orthorhombic NiSi (nickel silicide) (space group Pnma, no. 62)
functional: PBEsol + defect scattering theory
remark: not checked against measurements; this defect holds the excess only below a site fraction of about 2e-08 at 400 °C
residual resistivity increase per atomic percent of excess Ni in the dilute limit, with Ni self-interstitials accommodating the off-stoichiometry: 7.38 μΩ·cm